Calculated properties

- In₂GeSe₄ (#12), (201)-oriented surface, Se-terminated, with Se and In beneath: r²SCAN+rVV10 surface energy 0.28 J/m²
- monoclinic ZrO2 (P21/c), Mg on Zr's site next to Mg on Zr's site: r²SCAN (remark: the host may rearrange around Mg_Zr–Mg_Zr(0)) pairing energy (energy released on pairing) for Mg_Zr⁰ + Mg_Zr⁰ -> (Mg_Zr-Mg_Zr)⁰ 1.21 eV
- Ga₂Al₄O₉ (#165), (101̄1)-oriented surface, terminated by 3 O, with GaAl₂ beneath: r²SCAN offset of occupied surface levels above the VB edge 1.08 eV, surface LUMO depth below the bulk conduction band minimum 0.68 eV, isotropic part of the surface stress tensor (positive for tension) 0.3 N/m
- zinc diazide (#14), self-localized hole: r²SCAN+rVV10 polaron self-trapping energy 0.77 eV, energy level above the valence band maximum 2.19 eV, lattice deformation energy 1.42 eV, activation energy for hopping 0.26 eV
- Lu₂Ni₃B₆ (#65), (110)-oriented surface, terminated by 2 B, with Lu beneath: r²SCAN isotropic part of the surface stress tensor (positive for tension) 0.2 N/m
- CsTbSiS₄ (#19), (011)-oriented surface, terminated by S (out of 3 S), with a half-occupied layer of Tb, S, Si, 2 S (out of 3 S) and Cs beneath: r²SCAN+rVV10 (remark: 4f levels left out) offset of occupied surface levels above the VB edge 0.29 eV, isotropic part of the surface stress tensor (positive for tension) 0.1 N/m
- AgZnInSe₃ (#8), (010)-oriented surface, AgZnInSe₃-terminated, with AgZnInSe₃ beneath: r²SCAN+rVV10 isotropic part of the surface stress tensor (positive for tension) 0.5 N/m
- Cu₂AlBS₄ (#82), nickel substituting for copper, Wyckoff 2c, x = 0, y = 0.5, z = 0.25: HSE E(+1/0) - E_VBM 0.40 eV, E_CBM - E(+1/0) 2.61 eV, E(0/−1) - E_VBM 2.68 eV, E_CBM - E(0/−1) 0.33 eV
- Ga₂GeO₅ (#63), aluminum substituting for germanium: r²SCAN with HSE06 band edges (remark: further charges may be stable) PL band width W(300 K) for electron capture by the 0 state 0.75 eV
- Rb₃MnH₅ (#140), (100)-oriented surface, Rb-terminated, with 2 H beneath, from the bulk band edges: r²SCAN E_vac − E_CBM 0.69 eV
- iridium diphosphide (#14), iridium monovacancy, optimal growth conditions for forming the defect: r²SCAN with HSE06 band edges (remark: further charges may be stable) formation energy (charge 0, Fermi level at VBM) 4.86 eV, formation energy (charge -1, Fermi level at VBM) 5.73 eV, formation energy (charge -2, Fermi level at VBM) 7.22 eV, formation energy (charge -3, Fermi level at VBM) 8.97 eV
- Sr₂AgZn₇ (#115), (100)-oriented surface, SrAgZn₃-terminated, with SrZn₄ beneath and, on the other side, SrZn₄-terminated, with SrAgZn₃ beneath: r²SCAN mean E_surf 0.88 J/m², isotropic part of the mean tensile surface stress 0.3 N/m